First-principles data

Compound & Space group & measured & Theory & Result \\
\hline
Zn2Pt2ScBa3O3 & P4/nmm, tetragonal & - & r2SCAN & calculated density 7.49 g/cm3; energy above the convex hull of competing phases 99 meV/atom; cohesive energy Ec 4.93 eV atom⁻¹; electronic DOS g(EF) 0.24 per eV per atom \\
Y2GaHf3N3 & Cmcm & - & r2SCAN & calculated density 9.73 g/cm3; energy above the convex hull of competing phases -6 meV/atom; cohesive energy Ec 6.46 eV atom⁻¹; electronic DOS g(EF) 0.27 per eV per atom \\
wurtzite cadmium(II) selenide & - & density = 5.67 g/cm³ (hexagonal), cohesive energy = 2.46 eV per atom (Born-Haber cycle) & r2SCAN+rVV10 & calculated density 5.59 g/cm3; energy above the convex hull of competing phases -376 meV/atom; cohesive energy Ec 2.74 eV atom⁻¹ \\
high-temperature barium metagermanate & - & BaGeO3 (hexagonal): density = 4.73 g/cm³ & r2SCAN & calculated density 5.02 g/cm3; energy above the convex hull of competing phases 15 meV/atom; cohesive energy Ec 5.37 eV atom⁻¹ \\
L12 Rh3Ti & - & density = 10.51 g/cm³ & r2SCAN & calculated density 10.62 g/cm3; energy above the convex hull of competing phases -58 meV/atom; cohesive energy Ec 5.92 eV atom⁻¹; electronic DOS g(EF) 0.83 per eV per atom \\
Pr4O5 & I4/m, tetragonal & - & r2SCAN & calculated density 6.72 g/cm3; energy above the convex hull of competing phases 191 meV/atom; electronic DOS g(EF) 0.30 per eV per atom \\
FeSb2O4 & P4_2/mbc, tetragonal & density = 5.53 g/cm³ (schafarzikite, single crystal) & r2SCAN+U & calculated density 5.40 g/cm3; energy above the convex hull of competing phases -15 meV/atom \\
Ba4Li2Si4O12Te & I-42m, tetragonal & - & r2SCAN & calculated density 3.82 g/cm3; energy above the convex hull of competing phases 36 meV/atom; cohesive energy Ec 5.86 eV atom⁻¹ \\
aluminium tantalate & C2/m, monoclinic & AlTaO4 (alumotantite, Pbcn): density = 7.47 g/cm³ & r2SCAN+rVV10 & calculated density 6.44 g/cm3; energy above the convex hull of competing phases 28 meV/atom; cohesive energy Ec 7.15 eV atom⁻¹ \\
Y12O12C4N8TeSe & P-3m1, trigonal & - & r2SCAN & calculated density 4.72 g/cm3; energy above the convex hull of competing phases 21 meV/atom; cohesive energy Ec 6.76 eV atom⁻¹ \\
Re10Zr3N20 & Pmma, orthorhombic & - & r2SCAN & calculated density 10.56 g/cm3; energy above the convex hull of competing phases 2 meV/atom; cohesive energy Ec 6.21 eV atom⁻¹; electronic DOS g(EF) 0.15 per eV per atom \\
In5LaSrBaAs6 & P3m1, trigonal & - & r2SCAN+rVV10 & calculated density 5.67 g/cm3; energy above the convex hull of competing phases 34 meV/atom; cohesive energy Ec 3.70 eV atom⁻¹ \\
LiBiTiO4 & P21/c & - & r2SCAN+rVV10 & calculated density 6.36 g/cm3; energy above the convex hull of competing phases 48 meV/atom; cohesive energy Ec 5.34 eV atom⁻¹ \\
GaCu4NiSr2Ba2 & P2_1/m, monoclinic & - & r2SCAN & calculated density 5.04 g/cm3; energy above the convex hull of competing phases 80 meV/atom; cohesive energy Ec 3.15 eV atom⁻¹; electronic DOS g(EF) 0.52 per eV per atom \\
CsCa2NH2 & P-3m1 & - & r2SCAN+rVV10 & calculated density 3.35 g/cm3; energy above the convex hull of competing phases 72 meV/atom; cohesive energy Ec 3.13 eV atom⁻¹ \\
Mo7Ta16CuO48 & P1, triclinic & - & r2SCAN+U & calculated density 8.51 g/cm3; energy above the convex hull of competing phases 136 meV/atom \\
AlPr2LaN4 & Ima2, orthorhombic & - & r2SCAN+rVV10 & calculated density 6.34 g/cm3; energy above the convex hull of competing phases 134 meV/atom \\
AuCs2H2 & I4/mmm, tetragonal & - & r2SCAN+rVV10 & calculated density 4.24 g/cm3; energy above the convex hull of competing phases 53 meV/atom; cohesive energy Ec 2.27 eV atom⁻¹; electronic DOS g(EF) 0.35 per eV per atom \\
AgRu(SO4)2 & C2/m & - & r2SCAN & calculated density 4.37 g/cm3; energy above the convex hull of competing phases -9 meV/atom; cohesive energy Ec 4.31 eV atom⁻¹ \\
Ba3Si6O9N4 & P3, trigonal & - & r2SCAN & calculated density 4.18 g/cm3; energy above the convex hull of competing phases -14 meV/atom; cohesive energy Ec 6.22 eV atom⁻¹ \\
TiTl4S4 & P2_1/c, monoclinic & - & r2SCAN+rVV10 & calculated density 6.59 g/cm3; energy above the convex hull of competing phases -25 meV/atom; cohesive energy Ec 3.79 eV atom⁻¹ \\
Zn9Mg34Nd3Ca9Li3 & R3m, rhombohedral & - & r2SCAN & calculated density 2.70 g/cm3; electronic DOS g(EF) 0.49 per eV per atom \\
AlGa2Ni4Si4P & P-42m, tetragonal & - & revTPSS & calculated density 5.60 g/cm3; electronic DOS g(EF) 0.25 per eV per atom \\
Be7HgTe8 & Pm, monoclinic & - & r2SCAN & calculated density 5.53 g/cm3; energy above the convex hull of competing phases 38 meV/atom; cohesive energy Ec 3.22 eV atom⁻¹ \\
arsenic(III) selenide & R3, rhombohedral & As2Se3 (amorphous): density = 4.58 g/cm³ (298 K); As2Se3 (phase not stated): cohesive energy = 2.93 eV per atom (heats of formation) & r2SCAN+rVV10 & calculated density 4.25 g/cm3; energy above the convex hull of competing phases 45 meV/atom; cohesive energy Ec 2.94 eV atom⁻¹ \\
CuNb3Hf2Si3 & Pnma, orthorhombic & - & r2SCAN & calculated density 8.77 g/cm3; energy above the convex hull of competing phases 39 meV/atom; cohesive energy Ec 6.22 eV atom⁻¹; electronic DOS g(EF) 0.45 per eV per atom \\
Hg3Ge23 & Pm-3n & - & r2SCAN & calculated density 6.29 g/cm3; energy above the convex hull of competing phases 36 meV/atom; cohesive energy Ec 3.45 eV atom⁻¹ \\
NiBi2GeO6 & R3, rhombohedral & - & r2SCAN & calculated density 8.95 g/cm3; energy above the convex hull of competing phases 66 meV/atom; cohesive energy Ec 4.42 eV atom⁻¹ \\
RhLa & P6_3/mmc, hexagonal & - & r2SCAN & calculated density 6.82 g/cm3; energy above the convex hull of competing phases 429 meV/atom; cohesive energy Ec 5.07 eV atom⁻¹; electronic DOS g(EF) 0.10 per eV per atom \\
Co15Zn7CuPbS32 & R3m, rhombohedral & - & r2SCAN & calculated density 4.88 g/cm3; energy above the convex hull of competing phases 36 meV/atom; cohesive energy Ec 3.86 eV atom⁻¹ \\
InGaTiO5 & Pnma & - & r2SCAN+rVV10 & calculated density 5.98 g/cm3; energy above the convex hull of competing phases 58 meV/atom; cohesive energy Ec 5.59 eV atom⁻¹ \\
Pd7Fe2 & C2/m, monoclinic & - & r2SCAN & calculated density 10.93 g/cm3; energy above the convex hull of competing phases 19 meV/atom; cohesive energy Ec 4.36 eV atom⁻¹; electronic DOS g(EF) 0.70 per eV per atom \\